{"formula": "ScSbO₄", "sg": "P2₁/c", "xc": "HSE06", "computed VBM–CBM gap [eV]": 4.09}
{"formula": "K₂Na₂TiTe₄", "sg": "C222", "xc": "PBEsol", "computed VBM–CBM gap [eV]": 1.14}
{"formula": "TlK₂InCl₄", "sg": "P2/m", "xc": "TASK", "computed VBM–CBM gap [eV]": 5.13}
{"formula": "ordered AgInSe₁.₅S₀.₅", "sg": "C2", "xc": "HSE06", "computed VBM–CBM gap [eV]": 1.12}